Formula  Symmetry  Case  Functional  Result
Nb4GaS8  F-43m  neutral Nb vacancy, 26-atom cell, from the pure elements  GGA-PBEsol  formation enthalpy 3.9 eV
CuNiRhTa  I4̄m2, No. 119  -  LDA  density of states within about 0.2 eV of the Fermi energy 0.458 states/eV per atom; ⟨vF⟩ 4.631 10⁵ m/s